Simulation summary

SnSi5 in Imm2, (0 1 0) surface plane, film thickness: 5.9 Å, termination: H
functional: HSE06@PBE
calculated minimum vertical band gap: 1.796 eV